DFT results

[r2SCAN molecular dynamics] F-modified Si(100) (13.5 F nm⁻² added to the bare p(2×2) buckled-dimer reconstruction), one impact of a neutral 25 eV Xe atom, incidence along the normal, b = 1.30 Å to F at height 0.8 Å above the top and b = 1.50 Å to F at height 0.6 Å above the top, aimed 0.1 Å from the highest Si atom, slab at 0 K, depths referenced to the host's highest atom, positive below, negative above (remark: one trajectory, not a mean): distance from the projectile to its nearest atom (at 1.3 fs) = 3.61 Å, distance from the projectile to its nearest atom (at 11.6 fs) = 3.04 Å, distance from the projectile to its nearest atom (at 22.4 fs) = 2.50 Å, distance from the projectile to its nearest atom (at 33.8 fs) = 2.20 Å, distance from the projectile to its nearest atom (at 44.3 fs) = 1.96 Å, distance from the projectile to its nearest atom (at 49.6 fs) = 2.02 Å